We ran vdW-DF-cx on the neutral Pd vacancy in V3Mo2Pd intermetallic (P4/mmm, tetragonal) (24-atom cell, μi = μi(pure element)) (remark: doubtful: it includes the strain energy of another functional's geometry) and found that its formation energy E_f is 2.53 eV.
We ran LDA on a neutral Al-on-Ni antisite in CaNi3Al2 intermetallic (P6/mmm, hexagonal) (36-atom cell, μi = μi(pure element)) (remark: doubtful: it includes the strain energy of another functional's geometry) and found that its formation energy E_f is 0.52 eV.
When a neutral Pt-on-Ti antisite in ZrTi2Pt9 intermetallic (P4/mmm, tetragonal) (24-atom cell, μi = μi(pure element)) is calculated with TM (remark: doubtful: it includes the strain energy of another functional's geometry), the formation energy E_f is 3.17 eV.
When the neutral Hf vacancy in hafnium chromium aluminum germanide Hf3CrAl3Ge2 (P31m, trigonal) (27-atom cell, μi = μi(pure element)) is calculated with MACE-MPA-0 (machine-learned potential), the formation energy E_f is 2.38 eV.
We ran r²SCAN on the neutral Zn vacancy in cadmium mercury zinc telluride CdHgZn2Te4 (Pmm2, orthorhombic) (32-atom cell, μi = μi(pure element)) (remark: doubtful) and found that its formation energy E_f is 2.25 eV.
When a neutral Ru-on-Hf antisite (14-fold site) in Hf6RuIn2 intermetallic (P-62m, hexagonal) (27-atom cell, μi = μi(pure element)) is calculated with TM (remark: doubtful: it includes the strain energy of another functional's geometry), the formation energy E_f is 0.74 eV.
When a neutral P vacancy (next to 6 Co and 3 Sc) in ScCoP (P31m) (27-atom cell, from the pure elements) is calculated with WC (remark: doubtful: it includes the strain energy of another functional's geometry), the formation energy E_f is 3.38 eV.
When a neutral Ca vacancy (site 1 of 2) in Ca2HfZrSb4 (P2/m) (32-atom cell, from the pure elements) is calculated with r²SCAN, the formation energy E_f is 3.45 eV.